Calculated properties

Task: estimate the PBEsol result for orthorhombic Re$_{3}$Co$_{5}$ (Pmm2, no. 25) (+2.4% isotropic strain within the (010) plane) (remark: doubtful).
Answer: energy difference ΔE with respect to the unstrained lattice 22.88 meV/atom

Task: estimate the r²SCAN result for TaWAl10 (P312) (-2.4% uniaxial strain along [11-20]).
Answer: energy difference ΔE with respect to the unstrained lattice 6.095 meV/atom and axial stress under uniaxial loading (tensile positive) -5.206 GPa

Q: What does MACE-MPA-0 (machine-learned potential) give for HfZrNi2Sn2 (R3m) (+4.5% biaxial strain in the (11-20) plane)?
A: The energy difference ΔE with respect to the unstrained lattice is 50.40 meV/atom and the mean in-plane normal stress in the tension-positive convention is 8.581 GPa.

Q: What does PET-OMAD-S (machine-learned potential) give for rhombohedral Hf$_{2}$Zr$_{3}$N$_{5}$ (R$\bar{3}$m, no. 166) (uniaxial [010] strain of +0.5%)?
A: The energy difference ΔE with respect to the unstrained lattice is 0.287 meV/atom and the axial stress under uniaxial loading (tensile positive) is 1.577 GPa.

Q: What does LDA give for orthorhombic Al$_{4}$P$_{2}$AsSb (Pmm2, no. 25) (uniaxial [010] strain of -1%)?
A: The energy difference ΔE with respect to the unstrained lattice is 0.784 meV/atom and the axial stress under uniaxial loading (tensile positive) is -1.116 GPa.

Task: estimate the PBEsol result for a 2D sheet of CeLaTe$_{6}$ (ε$_{biax}$ = -0.5% in plane).
Answer: energy difference ΔE with respect to the unstrained lattice 0.871 meV/atom and average in-plane stress σ$_{2D}$ (+ tensile, − compressive) -1.056 N/m

Task: estimate the MACE-MPA-0 (machine-learned potential) result for LiNbO3-type magnesium metasilicate (uniaxial [1$\bar{1}$00] strain of -1.6%).
Answer: energy difference ΔE with respect to the unstrained lattice 2.640 meV/atom and axial stress under uniaxial loading (tensile positive) -6.190 GPa

Task: estimate the GFN1-xTB (tight binding) result for rhombohedral Ti$_{4}$VCN$_{4}$ (R3m, no. 160) (uniaxial [0001] strain of +1%).
Answer: energy difference ΔE with respect to the unstrained lattice 0.967 meV/atom and axial stress under uniaxial loading (tensile positive) 2.826 GPa

Q: What does MACE-MPA-0+D3(BJ) (machine-learned potential) give for rhombohedral Zn$_{2}$SnGeO$_{6}$ (R3, no. 146) ((10$\bar{1}$0) in-plane biaxial strain of +1.5%, no out-of-plane cell relaxation)?
A: The energy difference ΔE with respect to the unstrained lattice is 6.179 meV/atom and the mean in-plane normal stress in the tension-positive convention is 6.005 GPa.

Q: What does SevenNet-0+D3(BJ) (machine-learned potential) give for monoclinic Hf$_{2}$ZrTiS$_{8}$ (P2/m, no. 10) (-3% isotropic strain within the (001) plane)?
A: The energy difference ΔE with respect to the unstrained lattice is 18.65 meV/atom and the mean in-plane normal stress in the tension-positive convention is -4.924 GPa.

Task: estimate the PET-MAD-S 1.6 (machine-learned potential) result for rhombohedral ScVC$_{2}$ (R$\bar{3}$m, no. 166) (+1.5% isotropic strain within the (0001) plane).
Answer: energy difference ΔE with respect to the unstrained lattice 7.106 meV/atom and mean in-plane normal stress in the tension-positive convention 7.114 GPa

Task: estimate the rigid-ion Morse (force field) result for SrAl2ZrO6 (Imm2) (+1.6% biaxial strain in the (001) plane).
Answer: energy difference ΔE with respect to the unstrained lattice 5.205 meV/atom and mean in-plane normal stress in the tension-positive convention 4.805 GPa